Computed values

clean Ru(0001), C atom (bonded to 3 H and N, and to Ru of the surface; one of 2 alike) of intact adsorbed Ta(NMe2)5, adsorbed at an areal density of 0.99/nm²
functional: r2SCAN ΔSCF on r2SCAN+rVV10 geometries
remark: its lab check passed, but had no case like this; at best metastable, as a reacted form is lower
C 1s XPS peak position on a Fermi-referenced binding-energy scale calibrated with one measured line: 285.15 eV

gas-phase reaction NHCHCHNH → NHCHCN + H2
functional: ωB97M-V//PBE0-D3(BJ)
remark: not checked against measurements
298 K enthalpy of reaction: 76.0 kJ/mol

post-reaction complex of the ligand exchange SiH2Cl2 + AlI3 → SiH2ClI + AlClI2 in the gas phase, singlet spin state
functional: ωB97X-D3(BJ)
d(Al–Cl) for the bond formed by the reaction: 2.12 Å
Mayer bond order of the new Al–Cl bond made by the reaction: 1.12

(Gd, Ta) co-doped monoclinic Hf0.5Zr0.5O2 (P21/c) with 6.25% Gd and 6.25% Ta on the cation sites, no applied stress, one SQS realization with cell contents Hf14Zr14Gd2Ta2O64
functional: HSE06 on r2SCAN+rVV10 geometries
remark: not checked against measurements; 4f levels left out
calculated electronic band gap (counting any defect levels): 5.15 eV